First-principles data

ordered Ga$_{2}$Sb$_{0.5}$P$_{0.5}$Bi in #82 was studied in r²SCAN, where its formation energy equals -0.2 eV/atom.
Within r²SCAN, HfHgTe$_{2}$ in #156 is found to have a formation energy of -0.7 eV/atom.
Within r2SCAN+SOC, ZrZn$_{2}$Ga in #139 is found to have a formation energy of -0.2 eV/atom.
Within rev-vdW-DF2, TaPtAl in #107 is found to have a formation energy of -0.7 eV/atom.
Within r²SCAN, BeZnSeTe in #160 is found to have a formation energy of -0.6 eV/atom.
Within r²SCAN, HfTi3Zn4 in I4/mmm is found to have a formation energy of -0.2 eV/atom.
Ti$_{6}$GaAs$_{2}$ in #189 was studied in mBEEF, where its formation energy equals -0.7 eV/atom.
Within HSE06, Ba$_{3}$MgO in #221 (remark: doubtful: it includes the strain energy of another functional's geometry) is found to have a formation energy of -1.0 eV/atom.